Calculated properties

formula & symmetry & case & theory & remark & result \\
\hline
La2RhSi3 & P6/mmm & r2SCAN structure & PBEsol + Boltzmann transport with a constant relaxation time & the same calculation in r2SCAN missed its lab check on Hall coefficients for a constant mean free path & low-field Hall coefficient R_0 for H ∥ a at T = 295 K -0.762 ×10⁻¹⁰ m³/C; low-field ordinary Hall coefficient R_H at 295 K for B ∥ c 32.2 ×10⁻¹⁰ m³/C; orientationally averaged weak-field ordinary Hall coefficient at 295 K 10.2 ×10⁻¹⁰ m³/C \\
AlSrGe & P-6m2 & at the r2SCAN equilibrium geometry & r2SCAN + Boltzmann transport with a constant relaxation time & this method missed its lab check on Hall coefficients for a constant mean free path; the lattice has imaginary phonons at 295 K in one or more functionals; the mean Hall coefficient's sign depends on the scattering that is assumed & low-field Hall coefficient R_0 for H ∥ a at T = 295 K 0.596 ×10⁻¹⁰ m³/C; low-field ordinary Hall coefficient R_H at 295 K for B ∥ c -0.369 ×10⁻¹⁰ m³/C; orientationally averaged weak-field ordinary Hall coefficient at 295 K 0.274 ×10⁻¹⁰ m³/C \\
PbLi3 & Fm-3m & - & r2SCAN + Boltzmann transport with electron-phonon scattering & this method missed its lab check on Hall coefficients for a constant mean free path & low-field ordinary Hall constant at 295 K (positive if hole-like) 3.42 ×10⁻¹⁰ m³/C; phonon-limited Hall mobility μ_H at 295 K 22 cm2/V·s \\
Ni3La7 & P6_3mc & at the r2SCAN equilibrium geometry & PBEsol + Boltzmann transport with a constant relaxation time & the same calculation in r2SCAN missed its lab check on Hall coefficients for a constant mean free path & low-field Hall coefficient R_0 for H ∥ a at T = 295 K 1.94 ×10⁻¹⁰ m³/C; low-field ordinary Hall coefficient R_H at 295 K for B ∥ c -8.75 ×10⁻¹⁰ m³/C; orientationally averaged weak-field ordinary Hall coefficient at 295 K -1.62 ×10⁻¹⁰ m³/C \\
alpha-tungsten diphosphide & - & r2SCAN-relaxed structure, b < c < a & HSE06 + Boltzmann transport with a constant relaxation time & the same calculation in r2SCAN missed its lab check on Hall coefficients for a constant mean free path; a component's sign depends on the scattering that is assumed; so anisotropic that a polycrystal's value can lie far from the mean & orientationally averaged weak-field ordinary Hall coefficient at 295 K -8.89 ×10⁻¹⁰ m³/C \\
L12 Mg3In & Pm-3m & r2SCAN structure & HSE06 + Boltzmann transport with a constant relaxation time & the same calculation in r2SCAN missed its lab check on Hall coefficients for a constant mean free path; the mean Hall coefficient's sign depends on the scattering that is assumed & low-field ordinary Hall constant at 295 K (positive if hole-like) 0.185 ×10⁻¹⁰ m³/C \\
Nb2Se3 & P2_1/m & r2SCAN-relaxed structure, b < a < c & HSE06 + Boltzmann transport with a constant mean free path & the same calculation in r2SCAN missed its lab check; a component's sign depends on the scattering that is assumed; so anisotropic that a polycrystal's value can lie far from the mean & orientationally averaged weak-field ordinary Hall coefficient at 295 K 1.59 ×10⁻¹⁰ m³/C \\
Sn4Hf5 & P6_3/mcm & at the r2SCAN equilibrium geometry & HSE06 + Boltzmann transport with a constant relaxation time & the same calculation in r2SCAN missed its lab check on Hall coefficients for a constant mean free path; so anisotropic that a polycrystal's value can lie far from the mean & low-field Hall coefficient R_0 for H ∥ a at T = 295 K 2.14 ×10⁻¹⁰ m³/C; low-field ordinary Hall coefficient R_H at 295 K for B ∥ c 0.837 ×10⁻¹⁰ m³/C; orientationally averaged weak-field ordinary Hall coefficient at 295 K 1.71 ×10⁻¹⁰ m³/C \\
ordered Na0.5Li2.5Sn2 & R3m & at the r2SCAN equilibrium geometry & PBEsol + Boltzmann transport with a constant relaxation time & the same calculation in r2SCAN missed its lab check on Hall coefficients for a constant mean free path & low-field Hall coefficient R_0 for H ∥ a at T = 295 K -9.59 ×10⁻¹⁰ m³/C; low-field ordinary Hall coefficient R_H at 295 K for B ∥ c -8.01 ×10⁻¹⁰ m³/C; orientationally averaged weak-field ordinary Hall coefficient at 295 K -9.06 ×10⁻¹⁰ m³/C \\
Pb3La5P & P6_3/mcm & at the r2SCAN equilibrium geometry & HSE06 + Boltzmann transport with a constant mean free path & the same calculation in r2SCAN missed its lab check; its Fermi surface is small, so slight doping could change this greatly; this method found a gap on its coarse mesh, which may be false; the mean Hall coefficient's sign depends on the scattering that is assumed & low-field Hall coefficient R_0 for H ∥ a at T = 295 K 78.7 ×10⁻¹⁰ m³/C; low-field ordinary Hall coefficient R_H at 295 K for B ∥ c -310 ×10⁻¹⁰ m³/C; orientationally averaged weak-field ordinary Hall coefficient at 295 K -50.9 ×10⁻¹⁰ m³/C \\
IrLuGe & Pnma & r2SCAN-relaxed structure, b < a < c & r2SCAN + Boltzmann transport with a constant mean free path & this method missed its lab check; the mean Hall coefficient's sign depends on the scattering that is assumed; the bands' parts of the mean Hall coefficient nearly cancel, so unequal scattering could change even its sign & low-field Hall coefficient R_0 for H ∥ a at T = 295 K 7.24 ×10⁻¹⁰ m³/C; ordinary Hall coefficient for B ∥ b and ω_cτ ≪ 1 at 295 K (R_H < 0 for electrons) 2.50 ×10⁻¹⁰ m³/C; low-field ordinary Hall coefficient R_H at 295 K for B ∥ c -12.5 ×10⁻¹⁰ m³/C; orientationally averaged weak-field ordinary Hall coefficient at 295 K -0.936 ×10⁻¹⁰ m³/C \\
Ga4NiY & Cmcm & r2SCAN cell and atomic positions, with b > c > a & HSE06 + Boltzmann transport with a constant relaxation time & the same calculation in r2SCAN missed its lab check on Hall coefficients for a constant mean free path & low-field Hall coefficient R_0 for H ∥ a at T = 295 K 1.97 ×10⁻¹⁰ m³/C; ordinary Hall coefficient for B ∥ b and ω_cτ ≪ 1 at 295 K (R_H < 0 for electrons) 1.95 ×10⁻¹⁰ m³/C; low-field ordinary Hall coefficient R_H at 295 K for B ∥ c 2.13 ×10⁻¹⁰ m³/C; orientationally averaged weak-field ordinary Hall coefficient at 295 K 2.02 ×10⁻¹⁰ m³/C \\
Tl5La3 & Cmcm & r2SCAN-relaxed structure, b < a < c & r2SCAN with spin–orbit coupling + Boltzmann transport with a constant mean free path & the same calculation in r2SCAN missed its lab check & low-field Hall coefficient R_0 for H ∥ a at T = 295 K -9.27 ×10⁻¹⁰ m³/C; ordinary Hall coefficient for B ∥ b and ω_cτ ≪ 1 at 295 K (R_H < 0 for electrons) -9.96 ×10⁻¹⁰ m³/C; low-field ordinary Hall coefficient R_H at 295 K for B ∥ c 2.71 ×10⁻¹⁰ m³/C; orientationally averaged weak-field ordinary Hall coefficient at 295 K -5.51 ×10⁻¹⁰ m³/C \\
NP-SnPdLa & - & r2SCAN-relaxed structure, b < a < c & LAK + Boltzmann transport with a constant relaxation time & the same calculation in r2SCAN missed its lab check on Hall coefficients for a constant mean free path & low-field Hall coefficient R_0 for H ∥ a at T = 295 K 4.94 ×10⁻¹⁰ m³/C; ordinary Hall coefficient for B ∥ b and ω_cτ ≪ 1 at 295 K (R_H < 0 for electrons) -1.28 ×10⁻¹⁰ m³/C; low-field ordinary Hall coefficient R_H at 295 K for B ∥ c 6.70 ×10⁻¹⁰ m³/C; orientationally averaged weak-field ordinary Hall coefficient at 295 K 3.45 ×10⁻¹⁰ m³/C \\
Sr2Rh5B4 & Fmmm & r2SCAN structure, axes a < b < c & LAK + Boltzmann transport with a constant mean free path & the same calculation in r2SCAN missed its lab check & low-field Hall coefficient R_0 for H ∥ a at T = 295 K 2.30 ×10⁻¹⁰ m³/C; ordinary Hall coefficient for B ∥ b and ω_cτ ≪ 1 at 295 K (R_H < 0 for electrons) 6.37 ×10⁻¹⁰ m³/C; low-field ordinary Hall coefficient R_H at 295 K for B ∥ c 5.71 ×10⁻¹⁰ m³/C; orientationally averaged weak-field ordinary Hall coefficient at 295 K 4.79 ×10⁻¹⁰ m³/C \\
NiSc & Pm-3m & at the r2SCAN equilibrium geometry & LAK + Boltzmann transport with a constant mean free path & the same calculation in r2SCAN missed its lab check & low-field ordinary Hall constant at 295 K (positive if hole-like) -0.312 ×10⁻¹⁰ m³/C \\
BaMg2Sn2 & P4/nmm & r2SCAN structure & r2SCAN with spin–orbit coupling + Boltzmann transport with a constant mean free path & the same calculation in r2SCAN missed its lab check; a component's sign depends on the scattering that is assumed; may not be converged; so anisotropic that a polycrystal's value can lie far from the mean & low-field Hall coefficient R_0 for H ∥ a at T = 295 K -0.376 ×10⁻¹⁰ m³/C; low-field ordinary Hall coefficient R_H at 295 K for B ∥ c 5.57 ×10⁻¹⁰ m³/C; orientationally averaged weak-field ordinary Hall coefficient at 295 K 1.61 ×10⁻¹⁰ m³/C \\
NaLuPd6O8 & Pm-3 & r2SCAN structure & LAK + Boltzmann transport with a constant relaxation time & the same calculation in r2SCAN missed its lab check on Hall coefficients for a constant mean free path; it has a gap, or nearly one, in some functional, so may be no metal & low-field ordinary Hall constant at 295 K (positive if hole-like) 26.1 ×10⁻¹⁰ m³/C \\
Zr2Au & I4/mmm & r2SCAN structure & PBEsol + Boltzmann transport with a constant mean free path & the same calculation in r2SCAN missed its lab check; the lattice has imaginary phonons at 295 K in one or more functionals & low-field Hall coefficient R_0 for H ∥ a at T = 295 K 1.60 ×10⁻¹⁰ m³/C; low-field ordinary Hall coefficient R_H at 295 K for B ∥ c -1.06 ×10⁻¹⁰ m³/C; orientationally averaged weak-field ordinary Hall coefficient at 295 K 0.713 ×10⁻¹⁰ m³/C \\
Hf5Si3 & P6_3/mcm & at the r2SCAN equilibrium geometry & r2SCAN with spin–orbit coupling + Boltzmann transport with a constant relaxation time & the same calculation in r2SCAN missed its lab check on Hall coefficients for a constant mean free path; the mean Hall coefficient's sign depends on the scattering that is assumed & low-field Hall coefficient R_0 for H ∥ a at T = 295 K -0.933 ×10⁻¹⁰ m³/C; low-field ordinary Hall coefficient R_H at 295 K for B ∥ c 7.37 ×10⁻¹⁰ m³/C; orientationally averaged weak-field ordinary Hall coefficient at 295 K 1.83 ×10⁻¹⁰ m³/C \\
NaTl-type CdLi & Fd-3m & - & PBEsol + Boltzmann transport with electron-phonon scattering & the same calculation in r2SCAN missed its lab check on Hall coefficients for a constant mean free path & low-field ordinary Hall constant at 295 K (positive if hole-like) 1.50 ×10⁻¹⁰ m³/C; phonon-limited Hall mobility μ_H at 295 K 19 cm2/V·s \\
kingstonite (Rh3S4) & C2/m & r²SCAN meta-GGA geometry, axes labelled b, a, c from longest to shortest & r2SCAN with spin–orbit coupling + Boltzmann transport with a constant mean free path & the same calculation in r2SCAN missed its lab check; the mean Hall coefficient's sign depends on the scattering that is assumed & orientationally averaged weak-field ordinary Hall coefficient at 295 K 11.3 ×10⁻¹⁰ m³/C \\
ZrIr3B4 & P63/m & r2SCAN structure & PBEsol + Boltzmann transport with a constant relaxation time & the same calculation in r2SCAN missed its lab check on Hall coefficients for a constant mean free path; so anisotropic that a polycrystal's value can lie far from the mean & low-field Hall coefficient R_0 for H ∥ a at T = 295 K -3.01 ×10⁻¹⁰ m³/C; low-field ordinary Hall coefficient R_H at 295 K for B ∥ c 4.50 ×10⁻¹⁰ m³/C; orientationally averaged weak-field ordinary Hall coefficient at 295 K -0.509 ×10⁻¹⁰ m³/C \\
AuTe2I & Pmma & r2SCAN structure, axes b < c < a & LAK + Boltzmann transport with a constant relaxation time & the same calculation in r2SCAN missed its lab check on Hall coefficients for a constant mean free path; without dispersion, so weakly bound layers or chains may lie too far apart; its Fermi surface is small, so slight doping could change this greatly; so anisotropic that a polycrystal's value can lie far from the mean & low-field Hall coefficient R_0 for H ∥ a at T = 295 K 247 ×10⁻¹⁰ m³/C; ordinary Hall coefficient for B ∥ b and ω_cτ ≪ 1 at 295 K (R_H < 0 for electrons) -694 ×10⁻¹⁰ m³/C; low-field ordinary Hall coefficient R_H at 295 K for B ∥ c -121 ×10⁻¹⁰ m³/C; orientationally averaged weak-field ordinary Hall coefficient at 295 K -189 ×10⁻¹⁰ m³/C \\